| Formula | Space group | Theory | Volume [Å³ per atom] |
|---|---|---|---|
| Ca2IrRhZn4 | Amm2, orthorhombic | PET-OMat-S (machine-learned potential) | 19.3 |
| TaW3Mo8 | Immm | GGA-PBEsol | 15.6 |
| In8Al4P6Sb5As | Cm, monoclinic | PET-OMat-S (machine-learned potential) | 28.5 |
| Ti3SnC | P4/mbm, tetragonal | r²SCAN | 15.1 |
| BiTeS | C2/m, monoclinic | PET-OMAD-S (machine-learned potential) | 29.7 |
| Cs2PbCd2Se4 | C2/m, monoclinic | PET-OMAD-S+D3(BJ) (machine-learned potential) | 29.9 |
| Mn2VB4 | P1, triclinic | GGA-PBEsol | 7.9 |
| Sn5SSe4 | C2/m, monoclinic | r²SCAN | 26.7 |
| CdHgZnS3 | P21, monoclinic | r²SCAN | 23.4 |
| BaSr2In3Sn3H3 | R3, rhombohedral | GGA-PBEsol | 24.3 |
| ZrTiGe | I4/mmm, tetragonal | PET-OMat-S (machine-learned potential) | 18.2 |
| TiNb2TaCo4Si4 | Pmm2, orthorhombic | HSE | 13.2 |